Computed values

monoclinic NiWO₄, +2% biaxial strain in the (010) plane by HSE06 -> calculated band gap 3.35 eV; vs observed: unstrained NiWO4 (wolframite, P2/c): band gap = 2.97 eV